Calculated properties

Ca1 Ir1 Ni1 (Imma, #74) was studied in DFT (r2SCAN), where its saturation magnetisation μ_0M_s equals 0.051 T and its spin polarization ratio at the Fermi level equals 7 %. Within r²SCAN+rVV10, Ag2 K1 P2 Rb3 (Pm, #6) is found to have a V/N of 29.7 Å³ per atom. Fe3 In2 S2 (R$\bar{3}$m, #166) was studied in DFT (r2SCAN), where its L* value equals 71, its redness (a*) equals 3, its CIE b* equals 5 and its C*$_{ab}$ equals 6. Within DFT (r2SCAN), full-Heusler Rh$_2$MnSb (Fm$\bar{3}$m, #225) is found to have a theoretical bandgap energy of 0.00 eV. Within DFT (r2SCAN), Al3 Cu2 Hf3 Pd1 (P$\bar{6}$2m, #189) is found to have an avg. Bader charge (Hf) of 1.51 e, an avg. Bader charge (Pd) of -3.24 e, an avg. Bader charge (Cu) of -2.35 e and an avg. Bader charge (Al) of 1.14 e. Sc3Pt4In4 (Immm) was studied in DFT (r2SCAN), where its Sc 3d contribution to N(E$_F$) in states per eV per Sc atom equals 0.45, its Pt 5d contribution to N(E$_F$) in states per eV per Pt atom equals 0.14, its In 5s contribution to N(E$_F$) in states per eV per In atom equals 0.036 and its In 5p contribution to N(E$_F$) in states per eV per In atom equals 0.28. Within r²SCAN+rVV10, C$_{15}$H$_{14}$N$_2$O (P$\bar{1}$, #2) is found to have a ΔE$_f$ of -0.10 eV/atom. Pd1 Pu1 Ru1 U1 (F$\bar{4}$3m, #216) was studied in DFT (r2SCAN), where its magnitude of m$_s$(Pu) with SOC equals 4.10 μB. Within r²SCAN shifted to the HSE06 gap, Sc3 Se6 Y1 (P2$_1$/m, #11) is found to have a refractive index at 589 nm in a direction 20° from the a axis of 3.21, a principal index of refraction at λ = 589 nm with vibration direction 43° from c of 3.35 and a refractive index along the b axis at 589 nm of 3.43. Within DFT (r2SCAN), Ca2 Ge2 Sn1 (P4/mbm, #127) (remark: metallic, and in good metals electrons carry most of the heat) is found to have a carrier thermal conductivity at 300 K according to the Wiedemann–Franz law of 19 W/(m K), a ratio of bulk to shear moduli (K/G) of 1.75, a longitudinal sound velocity v$_L$ of 4.33 km/s, a transverse elastic wave velocity v$_t$ of 2.46 km/s, an average elastic wave velocity v$_m$ of 2.74 km/s, a Debye characteristic temperature of 280 K and a κ$_{min}$ of 0.61 W/(m K). Pd1 Te2 Zr6 (P$\bar{6}$2m, #189) was studied in DFT (r2SCAN), where its bare Drude plasma energy equals 2.81 eV, its lowest of the three principal unscreened plasma energies equals 1.29 eV, its lowest volume plasmon energy E$_p$ equals 17.43 eV, its solar absorptance of an opaque sample equals 42 %, its visible light transmission (VLT) through a 10 nm film equals 22 % and its width of the hyperbolic region equals 0.00 eV. Ba2 Co1 O6 Ta1 (Immm, #71) was studied in hybrid DFT (HSE06), where its theoretical direct gap E$_g$^dir equals 2.45 eV and its theoretical band gap including spin-orbit coupling equals 2.40 eV.